DFT results

Q: What does PBEsol ΔSCF on r2SCAN+rVV10 geometries give for a surface Hf atom (bonded to 5 O, and to O of the adsorbate; 1.0 Å below the adsorbate-free surface's top heavy atom) beside intact adsorbed acetone on pristine (-111) facet of m-HfO2 (coverage 0.76 per nm²) (remark: its lab check passed, but had no case like this; its calibration, in a metal, may not carry over; a bond of the surface opens; less sure for a transition metal in a compound)?
A: The E_B(Hf 4f7/2) (adsorbate-free surface E_vac = 0, calibrated to one experimental line) is 20.97 eV.